Simulation summary

According to r²SCAN+rVV10//rev-vdW-DF2, Si3H8 adsorbed on Si-terminated tetragonal MoSi2(112) precovered with 3.6 (Cp) per nm² (in-plane cell area 1.65 nm²) (remark: the same calculation in rev-vdW-DF2 missed its lab check on clean surfaces; the search may have missed a lower arrangement of the layer) has a ΔE_ads (negative for stable adsorption) of -0.43 eV.